First-principles data

NiCuAl3 (space group I4mm, No. 107) was studied in LDA (remark: doubtful: it includes the strain energy of another functional's geometry), where its formation energy from the elements equals -0.3 eV per atom.

K5AuSb2 (space group R-3m) was studied in PBE, where its formation energy from the elements equals -0.5 eV per atom.

Within MACE-MPA-0 (machine-learned potential), CaCuOSe (space group Cmcm, No. 63) (remark: doubtful: it relaxed to a cell whose proportions differ from the given one's by over 8%) is found to have a formation energy from the elements of -1.4 eV per atom.

Cd3Cu3S5Se (space group Cm, No. 8) was studied in PBEsol, where its formation energy from the elements equals -0.3 eV per atom.

Ga3AlS6 (space group R3, No. 146) was studied in r2SCAN, where its formation energy from the elements equals -0.8 eV per atom.

Within r2SCAN, RuPtCu2Al8 (space group C2) (remark: doubtful: it includes the strain energy of another functional's geometry) is found to have a formation energy from the elements of -0.4 eV per atom.

YAlN2 (space group C2/m, No. 12) was studied in r²SCAN+SOC (remark: doubtful: it includes the strain energy of another functional's geometry), where its formation energy from the elements equals -1.4 eV per atom.

Within PBE, ZnSnN2 (space group P-6m2) is found to have a formation energy from the elements of 0.3 eV per atom.

Ca2PbCl6 (space group P-3m1, No. 164) was studied in PBE, where its formation energy from the elements equals -2.0 eV per atom.

V3P2Se3 (space group P-62m, No. 189) was studied in SevenNet-0 (machine-learned potential), where its formation energy from the elements equals -0.2 eV per atom.

Within PET-OMAD-S (machine-learned potential), PbSi2Ge3 (space group Cm) is found to have a formation energy from the elements of 0.2 eV per atom.

Within LDA, LaScBi2O6 (space group R3, No. 146) is found to have a formation energy from the elements of -2.5 eV per atom.

CoPtNi2 (space group Pmmm, No. 47) was studied in MACE-MPA-0 (machine-learned potential), where its formation energy from the elements equals 0.0 eV per atom.

Within PBEsol, V2Ir3Cu3 (space group P-4m2) is found to have a formation energy from the elements of -0.1 eV per atom.

Li3CuB4C4 (space group P2/m, No. 10) was studied in AM05 (remark: doubtful: it includes the strain energy of another functional's geometry), where its formation energy from the elements equals -0.2 eV per atom.

Within PBE, InAl3O6 (space group R32, No. 155) (R3 ordering, 38% unlike pairs) is found to have a formation energy from the elements of -2.6 eV per atom.

Within MACE-MPA-0 (machine-learned potential), Al4PAs2Sb (space group Pm, No. 6) is found to have a formation energy from the elements of -0.4 eV per atom.

SnGe2S3 (space group P3m1, No. 156) was studied in PBEsol, where its formation energy from the elements equals -0.3 eV per atom.

Ni3Pd3InSn (space group Pmm2, No. 25) was studied in LAK (remark: doubtful: it includes the strain energy of another functional's geometry), where its formation energy from the elements equals 0.2 eV per atom.

Nd3Tl (space group Pm-3m, No. 221) was studied in r2SCAN, where its formation energy from the elements equals -0.3 eV per atom.

Ga2NP (space group P-6m2) was studied in rev-vdW-DF2, where its formation energy from the elements equals 0.3 eV per atom.

NaBH4 (space group Cmcm) was studied in PBEsol, where its formation energy from the elements equals -0.3 eV per atom. Experimentally, NaBH4 (Fm-3m) has a formation enthalpy of -188.6 kJ/mol (298 K).

Within MACE-MPA-0 (machine-learned potential), HfZrSi2O8 (space group Amm2, No. 38) is found to have a formation energy from the elements of -2.8 eV per atom.

Zr3V3C4 (space group P3m1, No. 156) was studied in optB88-vdW (remark: doubtful: it includes the strain energy of another functional's geometry), where its formation energy from the elements equals -0.5 eV per atom.